Calculated properties

- aminated m-HfO₂(001) slab carrying bridge-bonded NH₂ (3.8 nm⁻²) and bridge-bonded OH (3.8 nm⁻²), reaction MoF6 → MoF5* + F*, 1.06 nm² cell, gas at 10 Pa: transition-state theory on r2SCAN+rVV10 (remark: this method missed its lab check on sticking probabilities; includes a surface proton's move; other bonds change too; the slab has a lower form) activation energy for reaction out of the adsorbed state from the Arrhenius equation at 250 °C 0.27 eV, log10(ν / s⁻¹) of the reaction out of the adsorbed state at 250 °C 12.7, decadic logarithm of the rate coefficient in s⁻¹ for reaction out of the adsorbed state at 250 °C 10.2, log10 of the gross forward rate per site in s⁻¹ at 250 °C, not corrected for the reverse reaction 4.2
- pristine (100) surface of TiN, reaction Mo(CO)6 → Mo(CO)5* + CO* at a full inhibitor layer of 1-octanethiol (bound by OctSH → C8H17S* + ½ H2; 5.6 per nm²), 1.78 nm² cell, gas at 10 Pa: transition-state theory on r2SCAN+rVV10 (remark: not checked against measurements; from a constrained structure, not a true saddle; other bonds change too; with estimated vibrations) activation energy for reaction out of the adsorbed state from the Arrhenius equation at 250 °C 8.56 eV, log10(ν / s⁻¹) of the reaction out of the adsorbed state at 250 °C 10.6, decadic logarithm of the rate coefficient in s⁻¹ for reaction out of the adsorbed state at 250 °C -71.8, log10 of the reactive sticking probability at 250 °C -86.3
- wurtzite CoO(0001) with 5.7 bridging OH per nm² (a model of native cobalt oxide), reaction C6H11O* + H2 → C6H12O + H* at a full inhibitor layer of 3-hexyne (bound by hexyne + H* → C6H11*; 2.8 per nm²), 1.40 nm² cell, gas at 10 Pa: transition-state theory on HSE06-D3(BJ)//r2SCAN+rVV10 (remark: r2SCAN+rVV10 missed its lab check on layers' densities and losses) activation energy for reaction out of the adsorbed state from the Arrhenius equation at 250 °C 0.94 eV, decadic logarithm of the rate coefficient in s⁻¹ for reaction out of the adsorbed state at 250 °C -0.6, log10 of the rate constant of the reverse reaction in s⁻¹ at 250 °C 12.9, activation energy from the local Arrhenius slope for gaseous product desorption at 250 °C 0.91 eV, log10(k_des/s⁻¹) of the gaseous product at 250 °C 10.8, log10 of the reactive sticking probability at 250 °C -14.1
- Cu(111) (clean surface), reaction RuO4 → RuO3* + O* at a full inhibitor layer of isopropanol (bound by iPrOH → C3H7O* + ½ H2; 3.4 per nm²), less one molecule per cell,, 1.48 nm² cell, gas at 10 Pa: transition-state theory on optB88-vdW//r2SCAN+rVV10 (remark: not checked against measurements; with estimated vibrations) activation energy for reaction out of the adsorbed state from the Arrhenius equation at 250 °C 0.69 eV, decadic logarithm of the rate coefficient in s⁻¹ for reaction out of the adsorbed state at 250 °C 6.5, log10 of the rate constant of the reverse reaction in s⁻¹ at 250 °C 9.3, log10 of the gross forward rate per site in s⁻¹ at 250 °C, not corrected for the reverse reaction 4.3
- bare Ru(0001), reaction HfCl4 → HfCl4* (between the inhibitors) at a full inhibitor layer of butyltrihydroxysilane (bound by Si(nBu)(OH)3 → SiC4H11O3* + ½ H2; 5.1 per nm²), less one molecule per cell,, 1.57 nm² cell, gas at 10 Pa: transition-state theory on r2SCAN+rVV10 (remark: not checked against measurements; from a constrained structure, not a true saddle; the reference layer relaxed to a lower form; the top may be a constrained point on the way into the layer; with estimated vibrations) activation energy for reaction out of the adsorbed state from the Arrhenius equation at 250 °C 0.57 eV, log10(ν / s⁻¹) of the reaction out of the adsorbed state at 250 °C 12.4, decadic logarithm of the rate coefficient in s⁻¹ for reaction out of the adsorbed state at 250 °C 6.8, log10 of the rate constant of the reverse reaction in s⁻¹ at 250 °C -6.8, log10 of the reactive sticking probability at 250 °C -6.2
- α-cristobalite SiO2(101) with 4.9 NH2 per nm², reaction N-H* + RuCp2 → N-Ru(C5H5)* + CpH (RuCp2 = bis(cyclopentadienyl)ruthenium), 1.63 nm² cell, gas at 10 Pa: transition-state theory on rev-vdW-DF2//r2SCAN+rVV10 (remark: this method missed its lab check on sticking probabilities; a higher saddle may lie on the way; the slab has a lower form; the surface is metastable, as it has a lower form) activation energy for reaction out of the adsorbed state from the Arrhenius equation at 250 °C 2.28 eV, decadic logarithm of the rate coefficient in s⁻¹ for reaction out of the adsorbed state at 250 °C -9.7, log10 of the rate constant of the reverse reaction in s⁻¹ at 250 °C 8.1, log10 of the reactive sticking probability at 250 °C -20.9
- Mo(110) (clean surface), reaction C3H9Si* + H2 → C3H10Si + H* at a full inhibitor layer of (diethylamino)trimethylsilane (bound by SiMe3(NEt2) → C4H10N* + SiC3H9*; 1.3 per nm²), 1.54 nm² cell, gas at 10 Pa: transition-state theory on r2SCAN+rVV10 (remark: this method missed its lab check on layers' densities and losses; a barrierless path may exist; a lower path may exist; the saddle may be that of another motion) activation energy for reaction out of the adsorbed state from the Arrhenius equation at 250 °C 0.75 eV, log10(ν / s⁻¹) of the reaction out of the adsorbed state at 250 °C 13.2, decadic logarithm of the rate coefficient in s⁻¹ for reaction out of the adsorbed state at 250 °C 5.9, log10 of the reactive sticking probability at 250 °C -7.7
- bare W(110), reaction MoO2(acac)2 → C10H13MoO6* + H* (by C-H scission; MoO2(acac)2 = bis(acetylacetonato)dioxomolybdenum) at a full inhibitor layer of bis(dimethylamino)dimethylsilane (bound by SiMe2(NMe2)2 → SiC4H12N* + C2H6N*; 1.3 per nm²), less one molecule per cell,, 1.48 nm² cell, gas at 10 Pa: transition-state theory on r2SCAN+rVV10 (remark: not checked against measurements; with estimated vibrations) activation energy for reaction out of the adsorbed state from the Arrhenius equation at 250 °C 0.47 eV, log10(ν / s⁻¹) of the reaction out of the adsorbed state at 250 °C 13.1, decadic logarithm of the rate coefficient in s⁻¹ for reaction out of the adsorbed state at 250 °C 8.5, log10 of the rate constant of the reverse reaction in s⁻¹ at 250 °C 5.0, log10 of the reactive sticking probability at 250 °C 0.0
- Ir(111) (clean surface), reaction Ru(EtCp)2 → Ru(EtCp)* + EtCp* (Ru(EtCp)2 = bis(ethylcyclopentadienyl)ruthenium), 1.02 nm² cell, gas at 10 Pa: transition-state theory on optB88-vdW//r2SCAN+rVV10 (remark: r2SCAN+rVV10 missed its lab check on sticking probabilities; a higher saddle may lie on the way; crowded by its periodic images; the adsorbed molecule has a nearly broken bond) activation energy for reaction out of the adsorbed state from the Arrhenius equation at 250 °C 0.53 eV, decadic logarithm of the rate coefficient in s⁻¹ for reaction out of the adsorbed state at 250 °C 8.7
- amorphous Al₂O₃ with 7.2×10¹⁴ OH/cm², reaction O-H* + ZnEt2 → O-ZnEt* + C2H6 (ZnEt2 = diethylzinc) at a full inhibitor layer of aniline (bound by aniline + OH* → C6H6N* + H2O; 4.5 per nm²), 1.11 nm² cell, gas at 10 Pa: transition-state theory on optB88-vdW//r2SCAN+rVV10 (remark: not checked against measurements; one patch of a glass that a learned potential made; the slab has a lower form; with estimated vibrations) activation energy for reaction out of the adsorbed state from the Arrhenius equation at 250 °C 1.99 eV, decadic logarithm of the rate coefficient in s⁻¹ for reaction out of the adsorbed state at 250 °C -7.5, log10 of the rate constant of the reverse reaction in s⁻¹ at 250 °C -12.5, log10(k_des/s⁻¹) of the gaseous product at 250 °C 13.0, log10 of the reactive sticking probability at 250 °C -19.9
- Si(100)-2×1 fully covered by H–Si–Si–NH₂ dimers with the same orientation along the row, reaction N-H* + Hf(MeCp)2Me(OMe) → N-Hf(MeCp)2(OMe)* + CH4 (Hf(MeCp)2Me(OMe) = methoxo(methyl)bis(methylcyclopentadienyl)hafnium), 1.18 nm² cell, gas at 10 Pa: transition-state theory on ωB97M-V//r2SCAN+rVV10 (remark: r2SCAN+rVV10 missed its lab check on sticking probabilities; crowded by its periodic images) activation energy for reaction out of the adsorbed state from the Arrhenius equation at 250 °C 1.12 eV, decadic logarithm of the rate coefficient in s⁻¹ for reaction out of the adsorbed state at 250 °C 0.7
- amorphous Ta2O5 with 4.7 OH per nm², reaction [C4H9S]* + MoCl5 → Cl* + [C4H9S]MoCl4 at a full inhibitor layer of butanethiol (bound by BuSH + OH* → C4H9S* + H2O; 3.1 per nm²), less one molecule per cell,, 1.27 nm² cell, gas at 10 Pa: transition-state theory on optB88-vdW//r2SCAN+rVV10 (remark: not checked against measurements; one patch of a glass that a learned potential made; the slab has a lower form; with estimated vibrations) activation energy for reaction out of the adsorbed state from the Arrhenius equation at 400 °C 0.07 eV, decadic logarithm of the rate coefficient in s⁻¹ for reaction out of the adsorbed state at 400 °C 12.7, log10 of the rate constant of the reverse reaction in s⁻¹ at 400 °C 12.2, log10(k_des/s⁻¹) of the gaseous product at 400 °C 11.4